{"formula": "PdSeS", "sg": "P21/c", "case": "As substituting for S, 1 in 8", "xc": "r²SCAN+rVV10", "calculated energy gap between occupied and unoccupied states [eV]": 0.000}
{"formula": "InAlSbAs", "sg": "P3m1", "xc": "revTPSS", "calculated energy gap between occupied and unoccupied states [eV]": 0.000}
{"formula": "In2Ga3Sb5", "sg": "No. 44", "case": "substitutional Ge on the Sb site (next to 4 Ga), Ge doping level: 20%", "experimental value": "undoped Ga0.6In0.4Sb (alloy, F-43m): band gap = 0.4 eV (polycrystal, 300 K, electrical and optical)", "xc": "r2SCAN", "calculated energy gap between occupied and unoccupied states [eV]": 0.000, "calculated max. energy gap near EF [eV]": 0.273}
{"formula": "In2Ga3YN6", "sg": "No. 156", "case": "substitutional C on the N site (site 1 of 6), C doping level: 16.7%", "xc": "r2SCAN", "calculated energy gap between occupied and unoccupied states [eV]": 0.000}
{"formula": "ReAg2Cl6", "sg": "No. 148", "xc": "HSEsol", "calculated energy gap between occupied and unoccupied states [eV]": 2.255, "maximum site-projected spin moment [μB]": 2.577}
{"formula": "GeSi3", "sg": "No. 26", "case": "substitutional Ga on the Ge site, 1/8 substitution", "xc": "PBEsol", "calculated energy gap between occupied and unoccupied states [eV]": 0.000}
{"formula": "TaNb5AsP5", "sg": "No. 8", "case": "neutral P monovacancy (site 1 of 5), 36 atoms per supercell", "xc": "PBE", "calculated energy gap between occupied and unoccupied states [eV]": 0.000}
{"formula": "BiSb3S3Te3", "sg": "No. 160", "case": "substitutional P on the Te site (next to 3 Sb), P doping level: 16.7%", "xc": "LDA", "calculated energy gap between occupied and unoccupied states [eV]": 0.000}
{"formula": "MnZnS2", "sg": "No. 156", "xc": "PBEsol", "remark": "not the ground state", "calculated energy gap between occupied and unoccupied states [eV]": 0.171, "calculated max. energy gap near EF [eV]": 0.205}
{"formula": "Te2Se", "sg": "No. 1", "case": "substitutional Sb on the Te site, 1/18 substitution", "xc": "PBE", "calculated energy gap between occupied and unoccupied states [eV]": 0.000}
{"formula": "Ge4SSe2Te", "sg": "No. 6", "case": "substitutional Sb on the Se site (site 2 of 2), Sb doping level: 25%", "xc": "rev-vdW-DF2", "calculated energy gap between occupied and unoccupied states [eV]": 0.000}
{"formula": "hafnium pentatelluride (HfTe5)", "sg": "No. 63", "case": "neutral Hf monovacancy, 36 atoms per supercell", "xc": "rev-vdW-DF2", "calculated energy gap between occupied and unoccupied states [eV]": 0.000}
{"formula": "ZrTiSe2Te2", "case": "neutral Te vacancy (next to 2 Ti and 1 Zr) in a sheet, 36-atom cell", "xc": "LDA", "calculated energy gap between occupied and unoccupied states [eV]": 0.000}
{"formula": "CdPSe3", "sg": "No. 148", "case": "substitutional S on the P site, S doping level: 25%", "xc": "rev-vdW-DF2", "calculated energy gap between occupied and unoccupied states [eV]": 0.000}
{"formula": "Ge3Si3N8", "sg": "P-6", "case": "neutral Ge vacancy, 28-atom cell", "xc": "HSEsol", "calculated energy gap between occupied and unoccupied states [eV]": 0.850, "maximum site-projected spin moment [μB]": 0.634}
{"formula": "W2S3Te", "sg": "No. 156", "case": "neutral S-on-W antisite defect (next to 3 S and 3 Te), 24 atoms per supercell", "xc": "PBE+D3(BJ)", "calculated energy gap between occupied and unoccupied states [eV]": 0.000}
{"formula": "2H-tungsten diselenide", "case": "neutral W monovacancy, +0.5% biaxial strain in the (0001) plane, 24-atom supercell", "xc": "HSE06", "remark": "doubtful: the moment doesn't fit the electron count, so bands are partly filled on this k-mesh", "calculated energy gap between occupied and unoccupied states [eV]": 0.000, "total magnetic moment per cell [μB]": 1.5, "maximum site-projected spin moment [μB]": 0.145}
{"formula": "CdZn2O3", "sg": "Imm2", "case": "In substituting for Zn, 1 in 10", "xc": "LDA", "calculated energy gap between occupied and unoccupied states [eV]": 0.000}
{"formula": "chalcopyrite cadmium germanium arsenide", "sg": "No. 122", "case": "substitutional Ga on the Cd site, Ga doping level: 12.5%", "xc": "PBEsol", "calculated energy gap between occupied and unoccupied states [eV]": 0.000}
{"formula": "YSc2N3", "sg": "C2/m", "xc": "WC", "calculated energy gap between occupied and unoccupied states [eV]": 0.000}
{"formula": "Sn2Si3Ge5", "sg": "No. 8", "case": "neutral Si monovacancy (site 1 of 2), 30 atoms per supercell", "xc": "vdW-DF-C09", "calculated energy gap between occupied and unoccupied states [eV]": 0.000}
{"formula": "HfZr2S2Se4", "sg": "P3m1", "case": "As substituting for Se (site 3 of 4), 1 in 16", "xc": "PBE", "calculated energy gap between occupied and unoccupied states [eV]": 0.000}
{"formula": "epsilon-indium monoselenide", "case": "+2% biaxial strain in the (0001) plane", "xc": "LDA", "calculated energy gap between occupied and unoccupied states [eV]": 0.032}
{"formula": "InAl2As2Sb", "sg": "P3m1", "case": "Se substituting for Sb, 25% Se", "xc": "PBEsol+D3(BJ)", "calculated energy gap between occupied and unoccupied states [eV]": 0.000}